Computed values

formula; case; theory; remark; Arrhenius activation energy of molecular desorption (250 °C) [eV]; log10 of the rate constant of molecular desorption in s⁻¹ (150 °C); log10 of the rate constant of molecular desorption in s⁻¹ (250 °C); log10 of the rate constant of molecular desorption in s⁻¹ (350 °C); log10 of the rate constant of molecular desorption in s⁻¹ (450 °C)
methylated amorphous SiO2 with 2.8 × 10¹⁴ Si-CH3/cm² and 1.4 × 10¹⁴ OH/cm² (SiOCH model); SiH3(NSi2H6) adsorbed, 1.45 nm² supercell; transition-state theory on optB88-vdW//r²SCAN+rVV10; "not checked against measurements; one patch of a glass that a learned potential made; the slab may have a lower form"; 0.66; 8.8; 10.3; 11.3; 12.0